Simulation summary

Formula, Space group, Case, Method, Density of states within about 0.2 eV of the Fermi level [states/eV per atom], Energy relative to the unstrained cell [meV/atom], "Uniaxial stress, positive in tension [GPa]"
Zr3CN2, Immm, +2% axial strain along [001] at fixed cross-section, PBEsol, 0.289, 6.735, 9.060